According to PBEsol, Zn2SnSe2S2 in C2 has a harmonic mean of the directional hole effective masses of 0.304 m_e, a modulus of rigidity (Hill average) of 22.46 GPa, a Young's modulus E in the Hill approximation of 56.13 GPa, a maximum phonon frequency at Γ (simulation cell) of 325.1 cm-1, a ΔH_mix relative to Zn2SnSe4 (I-42m) and Zn2SnS4 (I-42m) of 3.202 meV atom⁻¹ and a Voigt-Reuss-Hill Poisson ratio ν_VRH of 0.250. According to r²SCAN+rVV10, Al2CuAgTe4 in I-42m has a harmonic mean of the directional hole effective masses of 0.285 m_e. At the MGGAC level, BaSb2Te4 in R-3m shows a harmonic mean of the directional hole effective masses of 0.313 m_e. According to r²SCAN, Al3B4N7 in R3m has a harmonic mean of the directional hole effective masses of 0.875 m_e.